At the r2SCAN meta-GGA level, RhIr8 (I4/mmm, tetragonal) shows an interband part of Im ε(ω) at a photon energy of 0.5 eV of 95, an interband part of Im ε(ω) at a photon energy of 0.75 eV of 62, an interband part of Im ε(ω) at a photon energy of 1 eV of 48, an interband part of Im ε(ω) at a photon energy of 1.25 eV of 39, an interband part of Im ε(ω) at a photon energy of 1.5 eV of 36 and an interband part of Im ε(ω) at a photon energy of 2 eV of 36.

At the r2SCAN meta-GGA level, Sr3B6O11(OH)2 (P-1, triclinic) shows an electron band mass of 0.63 mₑ.

According to r2SCAN meta-GGA, Sc4PdAu2Zn (R-3m, rhombohedral) has a hyperbolic bandwidth of 0.00 eV and an avg. Im ε_inter for λ from 800 to 2500 nm of 26.

According to r2SCAN meta-GGA, Ba2Sr(AsO4)2 (R-3m) has a shortest As–O distance of 1.67 angstrom, a shortest Ba–O distance of 2.51 angstrom and a shortest Sr–O distance of 2.66 angstrom.

At the HSE06+SOC level, rutile platinic oxide shows an effective mass of holes mh along the highest-mass direction of 1.7 mₑ, a hole DOS effective mass of 1.3 mₑ and a 300 K effective density of valence-band states NV of 3.6e+19 cm^-3.

According to r2SCAN meta-GGA, Zr3Ag2Zn (P4/mmm, tetragonal) has a hyperbolic bandwidth of 0.00 eV and an avg. Im ε_inter for λ from 800 to 2500 nm of 42.

At the r2SCAN meta-GGA level, YHfCoAs2 (P63mc, hexagonal) shows a C11 of 234 GPa, a C12 of 101 GPa, a C13 of 63.9 GPa, a C33 of 185 GPa and a C44 of 81.8 GPa.

At the r2SCAN meta-GGA level, Li3MnV2S6 (C2/m) shows a saturation magnetization of 0.48 T and a spin polarization ratio at the Fermi level of 100 %.

At the r2SCAN+rVV10 level, TaPd2Se3 (P21/m, monoclinic) shows a heat of formation of -0.56 eV atom⁻¹.

At the r2SCAN meta-GGA level, Ti6Sn2C (P-3m1, trigonal) shows a volume-normalized absorption cross section of a small nanosphere in water (400–700 nm) of 15 μm²/μm³ and a volume-normalized absorption cross section of a small nanosphere in water (700–1350 nm) of 5.8 μm²/μm³.

At the r2SCAN meta-GGA level, Sc6Co2Sn (Immm, orthorhombic) shows a net magnetization of 0.01 μ_B/atom.

According to r2SCAN+rVV10, Sr2AgTe3 (Cmcm) has a reflectivity at 450 nm of 20 %, a reflectivity at 550 nm of 13 %, a reflectivity at 633 nm of 9 % and a reflectivity at 650 nm of 8 %.

At the r2SCAN+rVV10 level, Rb3Pa3US8 (R-3m, rhombohedral) shows a heat of formation of -1.76 eV atom⁻¹.

According to r2SCAN meta-GGA, Sc2MgCu2Au2Al (P-4m2, tetragonal) has a CIE 1976 lightness of 75, a CIE a* of 7, a b* of 14 and a metric chroma C*ab of 16.

At the r2SCAN meta-GGA level, NaPF6·H2O (Pnna) shows a computed band-gap energy of 7.37 eV.

According to r2SCAN meta-GGA, Li3Ag2NpS6 (C2/m, monoclinic) has a density of states at the Fermi energy of 0.24 per eV per atom.

At the r2SCAN shifted to the HSE06 gap level, Na2Cr2SiSe6 (C2/m, monoclinic) shows a computed optical absorption onset relative to Eg of 0.29 eV, a direct absorption onset at α = 10 μm⁻¹ of 2.32 eV, a direct contribution to the absorption coefficient at 589 nm of 0.00 per μm and a photovoltaic efficiency limit of a 0.5 μm film from direct optical transitions of 15.9 %.

According to r2SCAN+U, Nd3Ti4O12 (Pnma, orthorhombic) has a shortest Ti–O distance of 1.83 angstrom and a shortest Nd–O distance of 2.35 angstrom.

At the r2SCAN meta-GGA level, FrKAu2 (Amm2, orthorhombic) shows a mean Bader basin volume V_Bader of Fr of 44.6 Å^3, a mean Bader basin volume V_Bader of K of 24.5 Å^3 and a mean Bader basin volume V_Bader of Au of 40.6 Å^3.

At the r2SCAN meta-GGA level, YAgZn3 (Cmcm, orthorhombic) shows an interband part of Im ε(ω) at a photon energy of 0.5 eV of 84, an interband part of Im ε(ω) at a photon energy of 0.75 eV of 54, an interband part of Im ε(ω) at a photon energy of 1 eV of 42, an interband part of Im ε(ω) at a photon energy of 1.25 eV of 30, an interband part of Im ε(ω) at a photon energy of 1.5 eV of 20 and an interband part of Im ε(ω) at a photon energy of 2 eV of 8.3.

At the r2SCAN meta-GGA level, Sc2OSe2 (Ibam, orthorhombic) shows a DOS effective mass md* of the conduction band of 0.61 mₑ, an effective density of states for electrons at T = 300 K of 1.2e+19 cm^-3, an energy distance from the lowest conduction band to the next of 1.31 eV, an effective mass of a hole (m*h) of 0.33 mₑ, a hole DOS effective mass of 0.35 mₑ and a 300 K effective density of valence-band states NV of 5.3e+18 cm^-3.

At the r2SCAN+rVV10 level, CsCaScBr6 (P312) shows an energy above hull (E_hull) of 45 meV atom⁻¹, a cohesive energy of the solid of 3.88 eV atom⁻¹ and a calculated density of 3.29 g/cm^3.

At the r2SCAN+SOC level, C3H3CsN2O3S (P21/c, monoclinic) shows a SOC-induced valence-band spin splitting of 0.00 meV, a k-linear spin-splitting coefficient of the valence band of 0.00 eV Å, a CB spin splitting of 0.00 meV and a linear spin-splitting coefficient of the conduction band of 0.00 eV Å.

At the r2SCAN meta-GGA level, BaIrAl3 (Pm-3m, cubic) shows a real permittivity ε′ at 633 nm of 13 and an imaginary part of the relative permittivity at 633 nm of 12.